DFT results

NH4PBr4 (space group #12); r2SCAN+D4; ΔHf: -0.49 eV per atom
Zr2ZnGa7 (space group #44), nonmagnetic calculation; DFT (PBE); modulus of rigidity: 37 GPa; Young modulus: 96 GPa